At the PBEsol ΔSCF on r²SCAN+rVV10 geometries level, a W atom (in F5W; bonded to 5 F, and to Rh of the surface) of the adsorbed product of the step WF6 → WF5* + F* on clean Rh(111) (at a coverage of 1.01/nm²) (remark: not checked against measurements; the product may have lower forms; less sure for a transition metal in a compound) shows a core-level W 4f7/2 binding-energy shift (relative to W bonded to 6 F in gaseous WF6, after adding the adsorbate-free surface's work function) of -5.91 eV. At the HSE06 ΔSCF on r²SCAN+rVV10 geometries level, a W atom (in F4W; bonded to 4 F, and to 2 O of the surface) of the adsorbed product of the step WF5* → WF4* + F* (earlier: WF6 dissociates at its bond to F) on clean (101̄0) surface of wurtzite ZnO (at a coverage of 0.75/nm²) (remark: not checked against measurements; the product may have lower forms; less sure, as electrons probably drifted into a level that the hole pulls down; less sure for a transition metal in a compound) shows a core-level W 4f7/2 binding-energy shift (relative to W bonded to 6 F in gaseous WF6) of -4.26 eV. At the r²SCAN ΔSCF on r²SCAN+rVV10 geometries level, a W atom (bonded to 5 Cl, and to 4 Co of the surface) of intact adsorbed WCl5 on clean Co(0001) (at a coverage of 1.19/nm²) (remark: not checked against measurements; about the mean of a spin-split line; may include a change of magnetic state; less sure for a transition metal in a compound) shows a core-level W 4f7/2 binding-energy shift (relative to W bonded to 6 F in gaseous WF6, after adding the adsorbate-free surface's work function) of -8.84 eV and a final-state (screening) part of the W 4f7/2 shift (relative to W bonded to 6 F in gaseous WF6, after adding the adsorbate-free surface's work function) of -4.77 eV. According to RPBE ΔSCF on r²SCAN+rVV10 geometries, a W atom (in Cl3W; bonded to 3 Cl, and to 4 W of the surface) of the adsorbed product of the step WCl4* → WCl3* + Cl* (earlier: WCl5 dissociates at its bond to Cl) on clean W(110) (at a coverage of 0.88/nm²) (remark: not checked against measurements; the product may have lower forms; less sure for a transition metal in a compound) has a core-level W 4f7/2 binding-energy shift (relative to W bonded to 6 F in gaseous WF6, after adding the adsorbate-free surface's work function) of -9.18 eV.